CuCrSnTe4 (Imma) / r²SCAN+rVV10 / incompressibility 58 GPa
Sr2RhGe (R3m) / r²SCAN+rVV10 (remark: metallic, and in good metals electrons carry most of the heat) / Wiedemann–Franz estimate of the electron thermal conductivity in r2SCAN at 300 K 21 W m-1 K-1 / Pugh's ductility index (B/G) 3.14 / longitudinal speed of sound 3.09 km/s / transverse wave speed cT 1.46 km/s / Debye velocity 1.64 km/s / θD 153 K / theoretical minimum κL 0.33 W m-1 K-1
Gd2Ir3Al9 (Cmcm) / r²SCAN / magnitude of the spin contribution to the gadolinium magnetic moment in the presence of SOC 7.10 μ_B
La2Au3Sb (Fmmm) / r²SCAN / elastic stiffness constant C44 32.6 GPa / elastic stiffness constant C55 28.7 GPa / elastic stiffness constant C66 24.3 GPa
SrBiCoRuO6 (Pc) / r²SCAN+U / energy above the ground-state hull 7 meV/atom / ρ 7.40 g/cc / E_form (SOC) -1.701 eV/atom
Ba2Pd4Zn3Ga (P-4m2) / r²SCAN / resistivity–mean free path product along the worst axis 36.7 ×10⁻¹⁶ Ω m²
Zr3Ag4Zn2 (Cccm) / r²SCAN / nearest-neighbour spacing d(Zn–Zn) 2.59 Å / nearest-neighbour Ag–Zn distance 2.67 Å / nearest-neighbour spacing d(Zr–Zr) 2.82 Å
Y2Sn (P-62m) / r²SCAN / volume 29 Å^3/atom
Ti3NiIr2In2Al (Amm2), 193Ir Mössbauer spectrum / r²SCAN / chemical isomer shift of Ir relative to iridium metal 1.13 mm/s
SmNiGa2 (Cmmm) / r²SCAN / modulus of elasticity in shear 56.8 GPa / Young's modulus (Y) 144 GPa / Poisson's ratio σ 0.26 / ρ 7.87 g/cc / B 101 GPa / universal anisotropy index (5G_V/GR + KV/KR − 6) 0.21
K4As2O5 (Cm) / r²SCAN / CBM effective mass 1.80 m₀
NH4TcO4 (I41/a) / r²SCAN+rVV10 / CBM effective mass 3.20 m₀
Y4SnTe3 (Cmmm) / HSE06 / computed Eg (with SOC) 0.00 eV
MoO2Cl2 (Pmm2) / HSE06 / computed bandgap 2.3 eV
CsTaVS5 (P-1) / r²SCAN+rVV10 / mean Bader atomic volume of cesium 36.2 Å3 / mean Bader atomic volume of tantalum 12.2 Å3 / mean Bader atomic volume of vanadium 9.6 Å3 / mean Bader atomic volume of sulfur 29.4 Å3
ordered Ba0.5Sr0.5RhGe (P4mm) / r²SCAN+rVV10 / Sr NQCC (absolute value) 31.0 MHz / highest nuclear quadrupole resonance frequency of strontium 5.17 MHz / zz component of the Rh electric-field-gradient tensor in its principal axis system 1.26 ×10²¹ V/m² / (Vxx − Vyy)/Vzz at the Rh site 0.23